Computed values

At the LAK on r²SCAN geometries level, a Ga atom (bonded to 4 O; 3.80 Å from the defect) at an O vacancy (charge 0; the missing O was bonded to 1 In and 1 Ga; nearest metals Ga at 1.6 Å, In at 1.7 Å, Ga at 2.8 Å, Zn at 3.0 Å and Ga at 3.7 Å) in amorphous In-Ga-Zn oxide (In:Ga:Zn = 1:4:1) (remark: such values missed their lab check; a learned potential made the glass) shows a C_Q (e²qQ/h) of ⁷¹Ga of 15.2 MHz.

According to r²SCAN+rVV10, one Ar atom in vitreous Al2SiO5 (remark: not checked against measurements; a learned potential made the glass; in some cells counted from a lower form of the glass) has an energy barrier for diffusion along the easiest path through the glass (highest point minus lowest-energy site, median of 5 supercells) of 3.15 eV and a ZPE-corrected diffusion barrier (highest point on the lowest-barrier path through the glass, relative to the most stable site, median of 5 cells) of 3.17 eV.

At the HSE06 on r²SCAN geometries level, the intrinsic stacking fault (ISF) on (111) in C [#227] (3% out-of-plane tensile strain, with work against the resulting constant stress counted in the energy, periodic array with 49 Å spacing) (remark: not checked against measurements; a shift away from the gap comes only from the repetition) shows a computed BGN of -0.021 eV, a valence-band offset relative to the perfect crystal (positive when the edge is higher) of 0.015 eV and a conduction band offset relative to the perfect crystal (positive upward) of 0.037 eV.

According to r²SCAN+rVV10, freestanding monolayer 2H-WSe2 with CN at the Se site has an equilibrium charge state at midgap of 0.00 e.

At the RPBE//rev-vdW-DF2 level, the reaction RuCl4* + Si* → RuCl3* + SiCl* on Ru/Si-terminated CsCl-type RuSi(110) (remark: this method puts whole depositions too far uphill) shows a reaction energy at infinite separation of the adsorbed species of -1.29 eV.

At the r²SCAN+rVV10 level, the reaction Si-CH3 + HCl → Si-Cl + CH4 of one molecule with one Si-CH3 bond in p-OSG (SiCOH) with 2 CH3 per 3 Si (cell composition Si27C18O45H54) (single typical site prior to adsorption: bond length 1.83 Å, Si to be attacked with 3 O and 1 C neighbors, departing C with 3 H and 1 Si neighbors at 110°, 110° and 112° to the bond) (remark: the glass is a bond-switching model) shows an atoms-in-molecules (AIM) charge on the Si undergoing attack of 3.16 e and a net Bader charge on the departing C of -0.74 e.

According to r²SCAN+rVV10, Si:HfO2 in the monoclinic P21/c structure at 6.25% cation substitution, the dopants filling consecutive adjacent cation planes normal to the polar phase's c axis (supercell of Hf30Si2O64, σij = 0 for all components) has an effective CN of Si of 4.8, a mean interatomic distance from Si to its bonded neighbors of 1.777 Å, an effective CN of Hf of 6.5, a mean interatomic distance from Hf to its bonded neighbors of 2.112 Å, an effective CN of O of 3.1 and a mean interatomic distance from O to its bonded neighbors of 2.077 Å.

According to r²SCAN+rVV10, 2-dimethylaminoethanol adsorbed on hydroxylated α-Al2O3(0001), with 15.3 bridging OH per nm² (molecularly adsorbed at 0.73 per nm²) has a net Bader charge of the adsorbate of -0.01 e and a change in vacuum level on adsorption of -0.07 eV.

At the r²SCAN+rVV10 level, CH4 on monoclinic HfO2(001) after fluorination to 7.6 bridging F per square nanometre (molecularly adsorbed at 0.95 per nm²) (remark: one of several forms of this termination; the surface is metastable, as it has a lower form) shows a net Bader charge of the adsorbate of 0.03 e and a change in vacuum level on adsorption of -0.28 eV.

At the harmonic transition-state theory on RPBE//rev-vdW-DF2 level, CH3C(CH)CH3* dissociation to CH3C(CH)CH2* + H* over the hexagonal MoSi2(10-11) surface with Si termination (remark: the barrier may be too low, as DFT didn't follow the whole path) shows a log10 of the rate constant of the forward reaction in s⁻¹ at 200 °C of 2.9, a log10 of the rate constant of the forward reaction in s⁻¹ at 300 °C of 4.7, a log10 of the rate constant of the forward reaction in s⁻¹ at 400 °C of 5.9 and a common logarithm of the rate constant of the back reaction in s⁻¹ per site, at 300 °C and unit coverages of 2.8.

At the ωB97X-D3(BJ) level, the transition state of the gas-phase silylation Hf(N(CH3)2)4 + SiH4 → Hf(N(CH3)2)3(SiH3) + HN(CH3)2 (via the spin-singlet route) shows an abs(ν_imag) of 1357 cm⁻¹, a d(Hf–H) of the additional bond between the reactants of 2.17 Å, a MBO of the extra Hf–H bond between the two reactants of 0.18 and a net Hirshfeld charge on the first reactant moiety of 0.16 e.

According to HSE06 on r²SCAN+rVV10 geometries, Si-doped polar orthorhombic (Pca2_1) ZrO2 with Si on 6.25% of the cation sites and uncompensated vacancies on 1.56% of the O sites (zero stress, one Zr30Si2O63 SQS supercell, best unconstrained minimum-energy path found for switching 32 f.u.) (remark: not checked against measurements; the saddle is unconfirmed; a path that begins at a vacancy wasn't tried) has a ferroelectric switching barrier of 84.8 meV per formula unit.

According to transition-state theory on r²SCAN+rVV10, pentakis(dimethylamido)tantalum adsorbed on a full inhibitor layer of acetylacetone (enol) (bound by Hacac → C5H7O2* + ½ H2; 2.7 per nm²), less one molecule per cell, on clean Cu(111) surface (in-plane cell area 1.48 nm², pressure of the gas 10 Pa) (remark: not checked against measurements; with estimated vibrations) has a log₁₀ of the equilibrium fractional surface coverage of the undissociated molecule at 250 °C, reactions excluded of -6.6.

According to RPBE on rescaled r²SCAN geometries, Mo [#229] (remark: not checked against measurements) has a bulk ballistic conductance per unit area along [1-1-1] at 300 K of 1.22 ×10¹⁵ S/m².

According to rev-vdW-DF2, the band of the Si-Si stretch of Si bonded to two Cl and two Si (mixed with the motion of the slab's own bonds; the lower in wavenumber of 2 such; one mode per cell) at the reacting site after the step SiCl2(g) → SiCl2* (at the two atoms of one dimer (bare Si and bare Si)) on clean Si(001)-2×1 (2.4 nm² cell) (remark: the product may have lower forms) has a ⟨d⟩ of the stretching bonds of 2.331 Å.

At the ωB97M-V//ωB97X-D3(BJ) level, the gas-phase dissociation FeF(CO)2⁻ → Fe(CO)2⁻ + F (remark: not checked against measurements; unsure, as CCSD(T) disagrees; spin-contaminated; a ground state's spin is unsure) shows an energy of dissociation at 0 K of 5.87 eV.

According to r²SCAN-D4//ωB97X-D3(BJ), the gas-phase reaction Hf(CH3)2Cp2 + Si(OH)(CH3)(OSiH3)2 → Hf(OSi(CH3)(OSiH3)2)(CH3)Cp2 + CH4 (second reactant: a molecular model of a silanol beside a methyl; surface modeled: a low-k organosilicate) (remark: not checked against measurements) has a Δ‡H at 298 K (singlet PES, referenced to separated reactants) of -3.6 kJ mol⁻¹.

According to LAK + Boltzmann transport with a constant mean free path, stage-1 RbC8 (r2SCAN-relaxed structure, a < b < c) (remark: the same calculation in r2SCAN missed its lab check; so anisotropic that a polycrystal's value can lie far from the mean) has a low-field ordinary Hall constant at 295 K for a field applied along the a direction (positive if hole-like) of -11.5 ×10⁻¹⁰ m³/C, an ordinary Hall effect (OHE) coefficient in a weak b-axis magnetic field at 295 K (negative for electrons) of 2.35 ×10⁻¹⁰ m³/C, a low-field ordinary Hall coefficient RH at 295 K for B ∥ c of 1.06 ×10⁻¹⁰ m³/C and an ordinary Hall coefficient R0 in the weak-field limit at 295 K, averaged over directions (negative for electron-like carriers) of -2.71 ×10⁻¹⁰ m³/C.

According to ωB97M-V without VV10//ωB97X-D3(BJ), gaseous AsH2(NMe2) (name: (dimethylamino)arsine) has a permanent dipole moment of 0.77 D.

At the r²SCAN level, an O atom (bonded to 4 In; 2.64 Å from the defect) at an O vacancy holding two H (charge 0; as two H on metals; the missing O was bonded to 3 In and 1 Zn; nearest metals Zn at 1.9 Å, In at 2.1 Å, In at 2.2 Å, In at 2.7 Å and Zn at 3.2 Å) in non-crystalline In-Zn oxide of metal composition In:Zn = 1:1 (remark: such values missed their lab check; a learned potential made the glass; the sign means little, as η is near 1) shows a ¹⁷O NMR quadrupolar coupling parameter C_Q of -1.40 MHz and a ηQ of 0.96.

According to HSE, Ti_S defect in a free-standing 1T-SnS2 monolayer (remark: the same atoms are lower as another defect; such sites, shapes and spins missed their lab check) has a total spin magnetisation (q = +2) of 0.0 Bohr magnetons, a nearest-neighbor distance of the Ti atom (to S) in the +2 charge state of 2.26 Å, a Ti Bader charge, charge state +2 of 1.65 e, a total spin magnetisation (q = +1) of 1 Bohr magnetons, a nearest-neighbor distance of the Ti atom (to S) in the +1 charge state of 2.38 Å and a Ti Bader charge, charge state +1 of 1.54 e.

At the ωB97M-V//PBE0-D3(BJ) level, the gas-phase reaction BHI2 → BHI + I (remark: not checked against measurements) shows a ΔrH(298 K) of 337.8 kJ mol⁻¹.

According to r²SCAN, Rh [#225] ((110)[001] shear loading, all other σij = 0) (remark: run without spin, though a magnetic state lies lower at the highest stress; past the first instability in r2SCAN) has a min. phonon freq. (14% shear strain, small-supercell q-points, excl. Γ acoustic modes, imaginary if < 0) of -0.62 THz and a min. phonon freq. (24.5% shear strain, small-supercell q-points, excl. Γ acoustic modes, imaginary if < 0) of -4.59 THz.

According to scalar-relativistic LDA, a single gas-phase pair of neutral Ti and Hf atoms (unrestricted formalism, lowest electronic state obtained) (remark: unlike r2SCAN's) has a net number of unpaired electrons at 1.3 Å of 2, a net number of unpaired electrons at 1.4 Å of 2, a net number of unpaired electrons at 1.5 Å of 2 and a net number of unpaired electrons at 1.6 Å of 2.